Simulation summary

- amorphous form of InGaZnO4, Zn atom (bonded to 4 O; 2.94 Å from the defect) at an O vacancy holding two H (charge 0; as two H on metals; the missing O was bonded to 3 In and 1 Zn; nearest metals In at 2.1 Å, In at 2.3 Å, Zn at 2.3 Å, In at 2.4 Å and Zn at 2.9 Å): LAK on r2SCAN geometries (remark: such values missed their lab check; a learned potential made the glass; includes a lasting rearrangement of the glass) C_Q (e²qQ/h) of ⁶⁷Zn 16.9 MHz